First-principles data

At the scalar-relativistic Hartree-Fock level, a neutral Rh atom interacting with a neutral Xe atom in vacuum (lowest-energy state found, with respect to the isolated atoms) (remark: not checked against measurements) shows an interatomic potential at 0.35 Å of 9069.0 eV, an interatomic potential at 0.4 Å of 6280.5 eV, an interatomic potential at 0.45 Å of 4552.2 eV, an interatomic potential at 0.5 Å of 3389.8 eV, an interatomic potential at 0.6 Å of 1935.8 eV and an interatomic potential at 0.7 Å of 1125.2 eV. At the scalar-relativistic CCSD(T) level, an isolated pair of neutral Mo and Cs atoms (lowest electronic state found, relative to the separate atoms) (remark: not checked against measurements; less sure, as one determinant describes the pair poorly) shows an interatomic potential at 2 Å of 5.421 eV, an interatomic potential at 2.4 Å of 1.072 eV, an interatomic potential at 2.6 Å of 0.286 eV, an interatomic potential at 2.8 Å of -0.204 eV and an interatomic potential at 3 Å of -0.511 eV. At the scalar-relativistic PBE0 level, a neutral S atom interacting with a neutral Ir atom in vacuum (lowest-energy state found, with respect to the isolated atoms) (remark: not checked against measurements) shows an interatomic potential at 0.7 Å of 556.3 eV, an interatomic potential at 0.8 Å of 337.1 eV and an interatomic potential at 0.9 Å of 204.8 eV. At the scalar-relativistic Hartree-Fock level, an isolated pair of neutral P and Hf atoms (lowest electronic state found, relative to the separate atoms) (remark: not checked against measurements; lacks spin-orbit coupling, which matters here) shows an interatomic potential at 1.5 Å of 15.13 eV, an interatomic potential at 1.6 Å of 9.470 eV, an interatomic potential at 1.8 Å of 2.661 eV and an interatomic potential at 2 Å of -0.107 eV.